## Ca1 P1 Pd2 Si1 in No. 107, neutral silicon on the palladium site, 25-atom cell
DFT-PBEsol results
density of states within about 0.4 eV of the Fermi energy: 0.361 states/eV per atom

## As2 Ga1 In7 P6 in No. 6, neutral arsenic vacancy defect (next to 2 Ga and 2 In), 32-atom cell
DFT (r2SCAN) results
mean radial displacement of the defect's first coordination shell (positive outward): -0.081 angstrom
largest displacement magnitude among host-lattice atoms: 0.546 angstrom

## Fe1 P4 Ru1 in No. 10, neutral ruthenium on the iron site, 24-atom cell, from the pure elements
MS-B86bl results
remark: doubtful: it includes the strain energy of another functional's geometry
formation enthalpy: -0.24 eV

## LiNbO3-type MgTiO3 in R3c, Ir substituting for Mg, 1 in 8
DD-RSH-CAM results
calculated maximum gap around the Fermi energy: 3.651 eV
calculated HOMO-LUMO energy gap ΔE_HL: 0.000 eV
cell spin magnetic moment: 1 μB
maximum site-projected spin moment: 0.152 μB
measured: undoped MgTiO3 (R-3): band gap = 3.7 eV (298 K)

## S3 Se1 V3 in No. 8
MS-PBEl results
calculated bandgap energy: 0.00 eV

## Ag1 H4 K3 in No. 44
WC results
electron effective mass: 0.70 m_e

## Zn3 Zr1 in No. 194, (0001)-oriented surface, 6.5 Å film
DFT (r2SCAN) results
work function: 4.10 eV

## Au2 Ca1 Pd3 in No. 191, lanthanum-for-calcium substitution, 1 in 6
DFT (r2SCAN) results
density of states within about 0.4 eV of the Fermi energy: 0.485 states/eV per atom